Calculations on the (041) surface of GdReB4 [Pbam] (ending in 2 B over GdReB2) with DFT (r2SCAN) yield a directionally averaged tensile surface stress of 3.0 N/m. With DFT (r2SCAN), we obtain for a cubic CdNi4Tm(100) slab [F-43m] (terminated by a half layer of Cd, with 2 Ni beneath) a directionally averaged tensile surface stress of 1.5 N/m. With DFT (r2SCAN), we obtain for a cubic AsRuTa(100) slab [F-43m] (terminated by a half layer of Ru, with TaAs beneath) a directionally averaged tensile surface stress of 3.2 N/m. With r²SCAN+rVV10, we obtain for a triclinic C20H44Li2N4(001) slab [P-1] (H-terminated, with H (out of CH2), CH (out of CH2), H (out of CH2), CH, CH (out of CH2) and 2 H beneath) a directionally averaged tensile surface stress of 0.0 N/m. Calculations on an orthorhombic Ni3PdSi4(120) slab [Pmm2] (Ni3PdSi4-terminated, with Ni3PdSi4 beneath) with DFT (r2SCAN) yield a directionally averaged tensile surface stress of 3.8 N/m. Calculations on the (2-1-11) surface of Ti6N [P-31m] (ending in 3 Ti over N) with DFT (r2SCAN) yield a directionally averaged tensile surface stress of 1.6 N/m. Calculations on the (101) surface of Ba3GeO [I4/mcm] (ending in half a plane of BaGe over Ba) with r²SCAN+rVV10 yield a directionally averaged tensile surface stress of 0.5 N/m. With DFT (r2SCAN), we obtain for a monoclinic Li4O5Se(100) slab [C2/c] (Li-terminated, with O and Li beneath) a directionally averaged tensile surface stress of 0.1 N/m. Calculations on a tetragonal Os2Si2Yb(103) slab [I4/mmm] (Os-terminated, with Si beneath) with DFT (r2SCAN) yield a directionally averaged tensile surface stress of 0.8 N/m. Calculations on an orthorhombic IrY3(001) slab [Pnma] (Ir-terminated, with Y beneath) with DFT (r2SCAN) yield a directionally averaged tensile surface stress of -0.5 N/m. With DFT (r2SCAN), we obtain for the (10-11) surface of Ni3Cu [R-3m] (ending in half a plane of Cu over Ni) a directionally averaged tensile surface stress of 1.6 N/m. Calculations on the (100) surface of Ta4CoP [P4/mcc] (ending in half a plane of P over Ta) with DFT (r2SCAN) yield a directionally averaged tensile surface stress of 1.3 N/m. Calculations on the (100) surface of Ag2Te4O11 [P-1] (ending in O (out of AgTeO4) over half a plane of Ag2Te2, O, O, AgTeO3 (out of AgTeO4) and 3 O) with DFT (r2SCAN) yield a directionally averaged tensile surface stress of 0.4 N/m. With DFT (r2SCAN), we obtain for the (110) surface of TiFeRhGa [F-43m] (ending in TiFeRhGa over TiFeRhGa) a directionally averaged tensile surface stress of 0.9 N/m. With DFT (r2SCAN), we obtain for an orthorhombic RuTe2(110) slab (Te-terminated, with Te and 2 Ru beneath) a directionally averaged tensile surface stress of 1.2 N/m. Calculations on a tetragonal Ca2CuFeO3S(001) slab [P4/nmm] (terminated by a half layer of Cu, with S beneath) with DFT (r2SCAN) yield a directionally averaged tensile surface stress of -1.2 N/m. With r²SCAN+rVV10, we obtain for a monoclinic O5Sn2W(100) slab [P21/c] (O-terminated, with Sn beneath) a directionally averaged tensile surface stress of 0.3 N/m. With DFT (r2SCAN), we obtain for the (001) surface of TbO(OH) [P21/m] (ending in O over H) a directionally averaged tensile surface stress of 1.1 N/m. With DFT (r2SCAN), we obtain for a monoclinic Na2CuV2O4F6·2H2O(001) slab [P21/c] (H-terminated, with H and O beneath) a directionally averaged tensile surface stress of 0.0 N/m. Calculations on a tetragonal HoMgSn(101) slab [I4/mmm] (terminated by a half layer of Mg, with Ho beneath) with DFT (r2SCAN) yield a directionally averaged tensile surface stress of 0.3 N/m. With DFT (r2SCAN), we obtain for a rock salt LuSe(110) slab (terminated by a half layer of LuSe, with LuSe beneath) a directionally averaged tensile surface stress of 1.3 N/m. Calculations on a rock salt MgSe(311) slab [Fm-3m] (terminated by a half layer of Se, with Mg beneath) with DFT (r2SCAN) yield a directionally averaged tensile surface stress of 0.4 N/m. With r²SCAN+rVV10, we obtain for a tetragonal MgSn3Te4(001) slab [P4/mmm] (terminated by a half layer of SnTe, with Sn beneath) a directionally averaged tensile surface stress of 0.4 N/m. With DFT (r2SCAN), we obtain for an orthorhombic NbPSe(001) slab [Immm] (Se-terminated, with Nb beneath) a directionally averaged tensile surface stress of 3.0 N/m.